Relaxed structures from a DFT study of cleavage through a sheet of Mn on Al sites in the (10-10) plane of AlN (P63mc); wurtzite structure, 1.62 Mn per nm² or 1 per 4 primitive cells of the plane, neutral cell, cut between atomic planes 1.79 Å apart, with Al and N outermost on both sides

They can include metastable forms, forms that only their symmetry keeps from distorting, and reference structures, such as a clean host or a free molecule. Many lattices were held, and may come from another functional. Learned potentials proposed many of the starting structures, and made any amorphous part.

A slab (31 Al, 1 Mn and 32 N atoms, net moment 4 μB), relaxed in r2SCAN with the first 16 atoms held:
64
Lattice="6.2097 -4.9754 0 6.2097 4.9754 0 0 0 21.5" pbc="T T F"
N 6.209 -4.375 9.835
Al 3.104 -2.476 9.835
Al 6.209 -2.476 9.835
Al 9.314 -2.476 9.835
N 3.104 0.6 9.835
N 6.209 0.6 9.835
N 9.314 0.6 9.835
Al 6.209 2.499 9.835
Al 6.209 -4.964 11.628
N 3.104 -1.887 11.628
N 6.209 -1.887 11.628
N 9.314 -1.887 11.628
Al 3.104 0.011 11.628
Al 6.209 0.011 11.628
Al 9.314 0.011 11.628
N 6.209 3.088 11.628
N 3.104 -2.384 6.317
N 6.209 -2.384 6.317
N 9.314 -2.384 6.316
N 6.209 2.592 6.316
Al 6.209 -4.112 6.571
Al 3.104 0.864 6.57
Al 6.209 0.864 6.57
Al 9.314 0.863 6.571
Al 4.656 -1.792 7.032
Al 7.761 -1.792 7.032
Al 4.656 3.183 7.032
Al 7.761 3.183 7.032
N 1.552 0.099 7.106
N 4.656 0.099 7.106
N 7.761 0.099 7.106
N 10.866 0.099 7.106
N 4.656 -1.897 8.991
N 7.761 -1.898 8.991
Al 1.551 -0.027 9.02
Al 4.656 -0.027 9.019
Al 7.762 -0.027 9.02
Al 10.866 -0.028 9.021
N 4.656 3.077 8.989
N 7.762 3.078 8.991
Al 4.656 -2.511 12.44
Al 7.767 -2.51 12.437
Al 7.756 2.466 12.437
N 1.552 0.592 12.477
N 4.656 0.591 12.469
N 7.761 0.592 12.477
N 10.866 0.598 12.472
Al 4.656 2.478 12.476
N 7.773 -2.367 14.341
N 7.75 2.609 14.341
N 4.656 2.695 14.339
N 4.656 -2.365 14.354
Al 1.525 0.729 14.435
Al 7.788 0.729 14.435
Al 10.866 0.705 14.436
Mn 4.656 0.616 14.47
Al 3.091 -1.624 14.887
Al 6.222 -1.624 14.887
Al 9.313 -1.579 14.891
Al 6.209 3.397 14.891
N 6.203 -4.826 15.176
N 3.021 0.104 15.211
N 6.292 0.104 15.211
N 9.319 0.15 15.176

A slab (31 Al, 1 Mn and 32 N atoms, net moment 4 μB), relaxed in r2SCAN with the first 16 atoms held:
64
Lattice="6.2097 -4.9754 0 6.2097 4.9754 0 0 0 21.5" pbc="T T F"
N 6.209 -4.375 9.835
Al 3.104 -2.476 9.835
Al 6.209 -2.476 9.835
Al 9.314 -2.476 9.835
N 3.104 0.6 9.835
N 6.209 0.6 9.835
N 9.314 0.6 9.835
Al 6.209 2.499 9.835
Al 6.209 -4.964 11.628
N 3.104 -1.887 11.628
N 6.209 -1.887 11.628
N 9.314 -1.887 11.628
Al 3.104 0.011 11.628
Al 6.209 0.011 11.628
Al 9.314 0.011 11.628
N 6.209 3.088 11.628
N 3.104 -2.382 6.312
N 6.209 -2.381 6.312
N 9.314 -2.382 6.312
N 6.209 2.594 6.311
Al 6.209 -4.109 6.57
Al 3.104 0.866 6.57
Al 6.209 0.866 6.57
Al 9.314 0.866 6.57
Al 4.657 -1.791 7.029
Al 7.762 -1.791 7.029
Al 4.657 3.185 7.029
Al 7.761 3.185 7.029
N 1.552 0.102 7.106
N 4.657 0.102 7.106
N 7.761 0.102 7.106
N 10.867 0.102 7.106
N 4.657 -1.899 8.986
N 7.762 -1.899 8.986
Al 1.552 -0.029 9.019
Al 4.657 -0.029 9.019
Al 7.762 -0.029 9.019
Al 10.866 -0.029 9.019
N 4.657 3.077 8.986
N 7.761 3.077 8.986
Al 4.661 -2.499 12.496
Al 7.757 -2.499 12.496
N 1.552 0.587 12.503
N 4.656 0.606 12.506
N 7.763 0.606 12.506
N 10.866 0.587 12.503
Al 4.657 2.498 12.484
Al 7.761 2.498 12.484
N 4.566 -1.876 14.286
N 7.852 -1.876 14.286
Al 4.627 0.005 14.36
Al 7.791 0.005 14.36
Al 1.555 0.081 14.374
Al 10.863 0.081 14.374
N 4.702 3.13 14.351
N 7.717 3.13 14.351
Al 6.209 2.289 14.95
Al 3.146 2.371 14.965
Al 9.272 2.371 14.965
N 6.209 -4.202 15.107
N 6.209 0.525 15.137
Mn 6.209 -2.398 15.19
N 3.111 0.621 15.162
N 9.307 0.621 15.162

A periodic cell of the crystal with a sheet of the guest (31 Al, 1 Mn and 32 N atoms, net moment 4 μB), relaxed in r2SCAN with its height free:
64
Lattice="6.2097 -4.9754 0 6.2097 4.9754 0 0 0 10.7946" pbc="T T T"
Al 6.211 -4.958 0.917
N 3.104 -1.888 0.894
N 9.318 -1.888 0.894
Al 3.109 0.011 0.895
Al 6.211 0.006 0.912
Al 9.314 0.011 0.895
N 6.211 3.089 0.887
N 6.211 -1.884 0.998
Al 4.646 -2.481 1.813
Al 7.776 -2.481 1.813
N 1.559 0.596 1.801
N 4.657 0.604 1.797
N 7.765 0.604 1.797
N 10.864 0.596 1.801
Al 4.659 2.502 1.796
Al 7.763 2.502 1.796
N 4.648 -1.888 3.604
N 7.774 -1.888 3.604
Al 1.555 0.011 3.597
Al 4.658 0.009 3.593
Al 7.765 0.009 3.593
Al 10.867 0.011 3.597
N 4.663 3.088 3.588
N 7.759 3.088 3.588
N 6.211 -4.374 4.493
Al 3.098 -2.477 4.491
Al 6.211 -2.473 4.489
Al 9.325 -2.477 4.491
N 3.108 0.6 4.492
N 6.211 0.598 4.492
N 9.315 0.6 4.492
Al 6.211 2.498 4.492
Al 6.211 -4.964 6.287
N 3.095 -1.887 6.276
N 6.211 -1.887 6.285
N 9.327 -1.887 6.276
Al 3.109 0.01 6.285
Al 6.211 0.014 6.289
Al 9.314 0.01 6.285
N 6.211 3.089 6.286
Al 4.649 -2.477 7.17
Al 7.773 -2.477 7.17
N 1.556 0.598 7.186
N 4.659 0.607 7.188
N 7.763 0.607 7.188
N 10.866 0.598 7.186
Al 4.661 2.506 7.19
Al 7.762 2.506 7.19
N 4.569 -1.879 8.932
N 7.854 -1.879 8.932
Al 1.569 0.019 8.978
Al 4.647 0.007 8.977
Al 7.776 0.007 8.977
Al 10.853 0.019 8.978
N 4.679 3.093 8.992
N 7.744 3.093 8.992
N 6.211 -4.374 9.896
Al 3.089 -2.475 9.892
Mn 6.211 -2.456 9.895
N 3.109 0.602 9.894
N 6.211 0.563 9.892
N 9.313 0.602 9.894
Al 3.123 2.501 9.892
Al 6.211 2.484 9.892
